| crystal | symmetry | system | method | remark | result |
|---|---|---|---|---|---|
| β-Si3N4 | P63/m | Pd on Si's site, charge +1, spin 1/2, about Cs symmetry | r2SCAN on HSE06 geometries | - | net spin magnetization summed over all N sites 0.63 electrons; net spin magnetization summed over all Pd sites 0.34 electrons; net spin magnetization summed over all Si sites 0.03 electrons |
| wurtzite ZnO | P63mc | N on O's site next to S on O's site, charge 0, spin 1/2, about Cs symmetry | r2SCAN on HSE06 geometries | - | net spin magnetization summed over all N sites 0.61 electrons; net spin magnetization summed over all O sites 0.14 electrons; net spin magnetization summed over all S sites 0.11 electrons; net spin magnetization summed over all Zn sites 0.14 electrons |
| sinoite (disilicon dinitride oxide) | - | vanadium-for-Si substitution, charge -1, spin 1, about C1 symmetry | r2SCAN on HSE06 geometries | - | net spin magnetization summed over all N sites 0.10 electrons; net spin magnetization summed over all O sites 0.03 electrons; net spin magnetization summed over all Si sites 0.06 electrons; net spin magnetization summed over all V sites 1.80 electrons |
| cubic yttrium(III) oxide | Ia-3 | complex formed by a N-for-O substitution and a missing O atom, charge +2, spin 1/2, about C1 symmetry | PBEsol on HSE06 geometries | - | net spin magnetization summed over all N sites 0.79 electrons; net spin magnetization summed over all O sites 0.17 electrons; net spin magnetization summed over all Y sites 0.03 electrons |
| anatase titanium(IV) oxide | - | complex formed by a N-for-O substitution and a N-for-O substitution, charge -1, spin 1/2, about C1 symmetry | DD-PBE0 on HSE06 geometries | this charge is never the stable one | net spin magnetization summed over all N sites 0.86 electrons; net spin magnetization summed over all O sites 0.17 electrons; net spin magnetization summed over all Ti sites -0.03 electrons |
| m-zirconium oxide | - | complex formed by a N-for-O substitution and a N-for-O substitution, charge +1, spin 1/2, on the O site with 3 Zr at a mean 2.09 Å and the O site with 3 Zr at a mean 2.09 Å, about C1 symmetry | PBEsol on HSE06 geometries | - | net spin magnetization summed over all N sites 0.77 electrons; net spin magnetization summed over all O sites 0.11 electrons; net spin magnetization summed over all Zr sites 0.12 electrons |